Zn at the Cu position (ZnCu) in MgCu2SiSe4 (space group Pmn21) (in the growth that favours it most) was studied in r²SCAN with HSE06 band edges (remark: further charges may be stable), where its formation energy with Fermi level in mid gap equals 0.86 eV. Within r²SCAN with HSE06 band edges, interstitial H in SrCu2O4 (space group I41/a) (in equilibrium with the phases into which the crystal would decompose) is found to have a formation energy with Fermi level in mid gap of 0.36 eV. Within r²SCAN+rVV10 with HSE06 band edges, a La-site vacancy (VLa) in Bi3Mg3La (space group R-3) (in the growth that favours it most) is found to have a formation energy with Fermi level in mid gap of 0.88 eV. Within r²SCAN+rVV10 with HSE06 band edges, a Si-site vacancy (VSi) in orthorhombic inverse perovskite Sr3SiO (in the growth that favours it most) (remark: further charges may be stable) is found to have a formation energy with Fermi level in mid gap of 0.91 eV. Within r²SCAN with HSE06 band edges, H at an interstitial site (H_i) in stannite HgCu2GeS4 (in the growth that favours it most) is found to have a formation energy with Fermi level in mid gap of 1.35 eV. Within r²SCAN with HSE06 band edges, Cd vacancy in Cd2Si2AsP3 (space group C2) (in the growth that favours it most) is found to have a formation energy with Fermi level in mid gap of 1.62 eV. Within r²SCAN with HSE06 band edges, F at the O position (FO) in Au2O3 (space group Fdd2) (site 8a at 0 0 0.06, in equilibrium with the phases into which the crystal would decompose) is found to have a formation energy with Fermi level in mid gap of 0.44 eV. Cd vacancy in CdZn7Se8 (space group F-43m) (in the growth that favours it most) was studied in r²SCAN with HSE06 band edges (remark: further charges may be stable), where its formation energy with Fermi level in mid gap equals 1.00 eV.